Task: estimate the HSE06 on r2SCAN geometries result for an H atom (of a hydroxyl; nearest O at 0.976 and 1.77 Å; its O has Zn at 2.09 Å (which has 4 O), In at 2.24 Å (6 O), In at 2.26 Å (6 O)) at interstitial H (charge -1; as a hydroxyl; nearest metals Zn at 2.2 Å, Zn at 2.3 Å, In at 2.5 Å, In at 2.6 Å and In at 2.6 Å) in amorphous In-Zn-O with In:Zn = 1:3 (remark: such values missed their lab check, which had only other elements; a learned potential made the glass; it may ionize in a larger cell; metals trap two of the electrons, and in HSE06 such forms are almost never as stable as charge +1; includes a lasting rearrangement of the glass).
Answer: electric quadrupole coupling constant C_Q of the ²H nucleus 0.252 MHz and EFG tensor asymmetry 0.03

Task: estimate the r2SCAN+rVV10 result for the etch step (*Si)3SiBr + HF(g) → (*Si)3SiF + HBr(g) (HF replacing Br) on Br-terminated Si(111) (one Br per surface Si atom) (supercell cross-section 1.15 nm²) (remark: this method missed its lab check on barriers; a higher saddle may lie on the way).
Answer: ΔE‡ relative to the adsorbed reactants 1.70 eV, E(TS) − E(separated reactants) 1.49 eV and backward barrier from the surface-bound products 1.94 eV

Q: What does RPBE//rev-vdW-DF2 give for the reaction Co(tmeda)Cl2* → Co(CH3N(CH2)CH2CH2N(CH3)CH3)Cl2* + H* on Co/Si-terminated CoSi(100) (tmeda: tetramethylethylenediamine) (remark: this method puts whole depositions too far uphill)?
A: The ΔE_rxn (species adsorbed separately) is 0.73 eV.

Task: estimate the rev-vdW-DF2//r2SCAN+rVV10 result for (1-ethyl-1,4-cyclohexadiene)(ethylbenzene)ruthenium adsorbed on a full inhibitor layer of trimethoxy(propyl)silane (bound by Si(nPr)(OMe)3 → SiC6H15O3* + ½ H2; 1.9 per nm²), less one molecule per cell, on Ru (0001), bare (simulation cell cross-section 1.57 nm²) (remark: not checked against measurements).
Answer: non-dissociative adsorption energy (negative if bound) -1.44 eV

Task: estimate the r2SCAN+rVV10 result for the reaction Si-O + NH3 → Si-NH2 + H-O of one molecule with one Si-O bond in amorphous Al2SiO5 (at one 1.61 Å bond picked for a low transition state, with the attacked Si bonded to 4 O, and the leaving O to 1 Si and 1 Al at an angle of 122° to the bond, in the product) (remark: a learned potential made the glass; other bonds change too; the attacked bond doesn't fully break).
Answer: Bader charge on the attacked Si atom 3.24 e, QTAIM charge of the leaving O atom -1.49 e, net atomic charge of the molecule's N from Bader analysis -1.63 e and Bader charge on the transferred H atom 0.65 e

Task: estimate the ωB97M-V//PBE0-D3(BJ) result for the gas-phase reaction Hf(MeCp)2Me(OMe) + H2O → Hf(MeCp)2(OH)(OMe) + CH4 (remark: not checked against measurements).
Answer: ΔH_298K for the reaction -143.6 kJ/mol, reaction free energy at 298 K and 1 bar -141 kJ/mol, reaction free energy at 500 K and 1 bar -139 kJ/mol and reaction free energy at 700 K and 1 bar -136 kJ/mol

Task: estimate the CCSD(T)//ωB97X-D3(BJ) result for the reaction SnCl2(AsH3)(g) + e⁻ → SnCl2⁻(g) + AsH3(g) (remark: not checked against measurements).
Answer: thermodynamic threshold (T = 0 K) -1.28 eV

Task: estimate the r2SCAN+rVV10 result for one Ir atom on free-standing monolayer 1H-MoS2 with a vacancy of one Mo and three of its S neighbours (cut from the upper face) (remark: this method missed its lab check).
Answer: E_ads at the most favorable site, referenced to the isolated atom, positive for binding 8.09 eV, energy relative to bulk Ir at its deepest site -0.51 eV and most favorable site energy, adatom on the perfect sheet as reference -4.89 eV

Q: What does ωB97X-D3(BJ) give for the reactant complex of the gas-phase reaction Al(CH3CH(CH3)O)(CH3)2 + Si(OH)2(OSiH3)2 → Al(OSi(OH)(OSiH3)2)(CH3)2 + CH3CH(CH3)OH (singlet; second reactant: a molecular model of a geminal silanol; surface modeled: silica)?
A: The H–O separation for the bond created by the reaction is 1.64 Å and the Mayer bond order of the new H–O bond made by the reaction is 0.14.

Task: estimate the DFT-r2SCAN result for a Ga atom (bonded to 5 O; 3.09 Å from the defect) at an O vacancy holding one H (charge -1; as H on metal; the missing O was bonded to 3 Ga; nearest metals Ga at 1.6 Å, Ga at 1.6 Å, Ga at 2.1 Å, Ga at 3.3 Å and Ga at 3.4 Å) in Ga2O3 in the amorphous state (remark: not checked against measurements; a learned potential made the glass; metals trap two of the electrons, and in HSE06 such forms are almost never as stable as charge +1; without the cell's charged background, about 0.2 eV higher per unit of positive charge; with the core hole its sign may differ).
Answer: Ga 1s BE shift (initial state only) vs. mean Ga BE of the defect-free film -0.02 eV and defect-induced initial-state shift in the Ga 1s binding energy of the same atom -0.07 eV

Task: estimate the DFT-PBEsol result for Mn at the Σ7 (111) twist grain boundary in fcc Cu (solute concentration per unit boundary area: 0.86 nm⁻²) (remark: the same calculation in r2SCAN missed its lab check).
Answer: solute segregation energy from its most stable site in bulk Cu to the most favourable segregation site (negative for exothermic segregation) -0.01 eV

Task: estimate the DFT-r2SCAN result for a vacancy of O in cubic Y2O3 [Ia-3] (charge +2) (remark: such values missed their lab check, which had only other elements).
Answer: initial-state Y 3d core-level binding-energy shift relative to the perfect crystal (single atom 2.5 Å from the defect center, lower value of the 2 inequivalent sites at that distance) 0.62 eV, initial-state Y 3d core-level binding energy shift relative to the pristine crystal, averaged over 2 atoms at 2.5 Å from the defect center (higher value of 2 inequivalent site types at that distance) 0.73 eV and defect-induced change in the 3d binding energy of one yttrium atom 2.6 Å from the center of the defect (initial-state model, relative to the perfect crystal) 0.75 eV

Task: estimate the r2SCAN ΔSCF on r2SCAN+rVV10 geometries result for a Zn atom (in C2H5Zn; bonded to C, and to 3 N and Si of the surface) of reacted ZnEt2 (split into C2H5Zn (on N and Si) and C2H5 (on Si)) on clean β-Si3N4(0001) slab (surface concentration Γ = 0.67 nm⁻²) (remark: its lab check passed, but had no case like this; the surface is metastable, as it has a lower form; its calibration, in a metal, may not carry over; other products may be lower; less sure, as electrons probably drifted into a level that the hole pulls down).
Answer: Zn 2p3/2 core ionization energy (relative to the vacuum level of the surface with no adsorbate, calibrated using one experimental peak) 1028.54 eV

Q: What does HSE06-D3(BJ) on r2SCAN+rVV10 geometries give for one Kr atom on free-standing graphene with a six-atom hole (one ring) whose 6 rim atoms each carry one H (remark: r2SCAN+rVV10 missed its lab check on the few such cases measured; partly strain, at r2SCAN+rVV10's lattice constant)?
A: The energy at the top of the permeation barrier, measured from the gas-phase level is 3.05 eV and the diffusion barrier through the sheet, starting from the physisorption site is 3.21 eV.

Task: estimate the DFT-PBEsol result for a substitutional strontium impurity at the magnesium site (Sr_Mg) in magnesium monoxide (MgO) (neutral charge state).
Answer: Sr–O interatomic distance (6 closest O neighbours) 2.27 Å and harmonic strontium–oxygen stretch constant for the 6 closest oxygen atoms 7.0 eV/Å²

Task: estimate the RPBE ΔSCF on r2SCAN+rVV10 geometries result for a surface Ir atom (bonded to 9 Ir, and to Cl of the adsorbate; level with the adsorbate-free surface's top heavy atom; one of 3 alike) beside reacted ClF3 (split into Cl (on Ir) and 3 × F (on Ir)) on bare (111)-oriented iridium surface (surface concentration Γ = 0.98 nm⁻²) (remark: its lab check passed, but had no case like this; other products may be lower).
Answer: Ir 4f7/2 binding energy (referenced to the Fermi level, calibrated to one measured line) 60.43 eV and Ir 4f7/2 BE shift from the substrate signal -0.38 eV

Q: What does scalar-relativistic r2SCAN give for an isolated Pd⁰–Ag⁰ atom pair (unrestricted formalism, lowest electronic state obtained)?
A: The net number of unpaired spins at a separation of 0.8 Å is 1, the net number of unpaired spins at a separation of 0.9 Å is 1, the net number of unpaired spins at a separation of 1 Å is 5, the net number of unpaired spins at a separation of 1.1 Å is 5, the net number of unpaired spins at a separation of 1.3 Å is 1 and the net number of unpaired spins at a separation of 1.4 Å is 1.

Task: estimate the PBEsol on HSE06 geometries result for interstitial O in wurtzite GaN [P63mc] (charge -1, spin 1/2, about Cs symmetry, nucleus: Ga with 4 N at 1.95 to 1.99 Å, 4.31 Å from the atom with the most spin, mean of 2 alike) (remark: this charge is never the stable one; the isotropic part lacks core polarization).
Answer: gallium-69 contact hyperfine constant -5.43 MHz and ⁶⁹Ga anisotropic hyperfine parameter b (A∥ = a + 2b) 1.20 MHz

Q: What does rev-vdW-DF2 on r2SCAN+rVV10 geometries give for the reaction Si-O + HF → Si-F + H-O of one molecule with one Si-O bond in OSG (SiCOH) with two methyl groups per three Si atoms (modeled as Si27C18O45H54) (site selected as typical, Si–O distance 1.63 Å, first shell of 3 O and 1 C for the attacked Si and 2 Si for the leaving O, Si–O–Si = 145°) (remark: barely checked against measurements; the glass is a bond-switching model; probably about 0.2 eV too low, to judge by coupled cluster on molecules)?
A: The relative TS energy ΔE_TS (w.r.t. the gas-phase reactant and guest-free glass) is 0.90 eV and the activation barrier ΔE‡ referenced to the molecule's most stable precursor state at the bond is 1.24 eV.

Q: What does binary-encounter-Bethe (BEB) theory on Hartree-Fock orbitals with an ωB97M-V threshold give for gaseous GeH3Ph (name: phenylgermane) (remark: not checked against measurements)?
A: The maximum of the total ionization cross section σ_ion(E) for electron collisions is 16.8 Å² and the electron energy E_max at peak ionization cross section is 70 eV.

Q: What does DFT-r2SCAN give for a substitutional germanium impurity at the silicon site (Ge_Si) in nickel disilicide (NiSi2) [Fm-3m] (remark: not checked against measurements)?
A: The relaxation volume ΔV_rel is 3.5 Å³, the slope of the defect formation energy versus biaxial strain in the (001) plane (tensile positive) is -22 meV/% and the strain derivative of the defect formation energy under uniaxial tension along [100] is -6 meV/%.

Task: estimate the DFT-PBEsol result for Li and B co-doped wurtzite ZnO (4.17% and 4.17% of cation sites, respectively) (stress-free, Zn44Li2B2O48 SQS supercell, one configuration, monodomain) (remark: not checked against measurements).
Answer: C11 198 GPa, C12 117 GPa, C13 103 GPa, C33 214 GPa and C44 38 GPa

Q: What does r2SCAN with HSE06 band edges give for a substitutional phosphorus impurity at the nitrogen site (P_N) in tritantalum pentanitride (Ta3N5) [Cmcm] (8f position, CN = 4 (Ta), average neighbour distance 2.12 Å) (remark: an unsure finite-size correction)?
A: The (+6/+4) charge transition level above the VBM is 1.23 eV and the (+6/+4) charge transition level below the CBM is 1.04 eV.

Q: What does DFT-r2SCAN give for an O atom (bonded to 2 Ga and 1 Zn; 2.94 Å from the defect) at an O vacancy (charge 0; the missing O was bonded to 3 Ga; nearest metals Ga at 1.5 Å, Ga at 1.7 Å, Ga at 2.6 Å, Ga at 3.4 Å and Zn at 3.4 Å) in amorphous In-Ga-Zn oxide (In:Ga:Zn = 1:2:1) (remark: not checked against measurements; a learned potential made the glass; with the core hole its sign may differ)?
A: The O 1s BE shift (initial state only) vs. mean O BE of the defect-free film is 0.28 eV and the defect-induced initial-state shift in the O 1s binding energy of the same atom is -0.21 eV.

Task: estimate the scalar-relativistic r2SCAN result for an isolated Cr⁰–Te⁰ atom pair (zero of energy at infinitely separated atoms, lowest electronic state obtained) (remark: not checked against measurements).
Answer: pair potential V(r) at r = 0.7 Å 632.3 eV, pair potential V(r) at r = 0.8 Å 394.9 eV, pair potential V(r) at r = 0.9 Å 257.9 eV, pair potential V(r) at r = 1 Å 170.3 eV, pair potential V(r) at r = 1.1 Å 111.7 eV and pair potential V(r) at r = 1.2 Å 73.23 eV

Q: What does HSE06-D3(BJ)//r2SCAN+rVV10 give for the reaction Cl* + H* → HCl(g) (recombinative desorption) at neighbouring atoms of two dimers in one row (Ge-Cl and Ge-H) on otherwise clean Ge(001)-2×1 at ε∥ = −1.5% (periodic surface cell, 2.48 nm²) (remark: not checked against measurements)?
A: The energy of reaction to the separated products is 1.69 eV, the reaction energy with products still adsorbed is 1.29 eV and the energy cost of desorbing the gaseous product from the surface is 0.40 eV.

Q: What does r2SCAN-D4//ωB97X-D3(BJ) give for the gas-phase dissociative electron attachment e⁻ + Si(OEt)2 → Si(OEt)⁻ + OEt (remark: not checked against measurements; a structure keeps a stray imaginary mode)?
A: The thermodynamic threshold (T = 0 K) is 3.87 eV.

Q: What does rev-vdW-DF2 give for the reaction BOH* → OH* + B* on Mo(110) (remark: not checked against measurements)?
A: The ΔE_rxn (species adsorbed separately) is 0.03 eV.

Q: What does DFT-PBEsol give for interstitial H in a TiN(001)/a-SiO2/TiN(001) stack with an excess of 1.7 O per nm² (in the electrode, 3.2 Å from interface 1, 8.6×10¹³ cm⁻²) (remark: one site in one model; only its sign was checked against measurements)?
A: The electron Schottky barrier shift (positive if the effective work function rises) is 0.00 eV.

Task: estimate the ωB97X-D3(BJ) result for gaseous AlCl2(NMe2) (name: dichloro(dimethylamido)aluminium).
Answer: central atom–ligand distance d(Al–Cl) 2.083 Å, Al–N distance 1.750 Å, angle subtended at Al by two Cl atoms 119 degrees and ∠Cl–Al–N 120 degrees

Q: What does DD-RSH-CAM give for an interstitial boron atom (B_i) in IGZO (ZnInGaO4) [R3m] (remark: this charge state isn't settled)?
A: The d_min(B–O), q = +3 is 1.36 Å.

Q: What does RPBE//rev-vdW-DF2 give for CH3N adsorbed on Si-terminated hexagonal MoSi2(10-11) (remark: the same calculation in rev-vdW-DF2 missed its lab check)?
A: The formation energy referenced to gas-phase CH4, NH3 and H2 is 0.98 eV.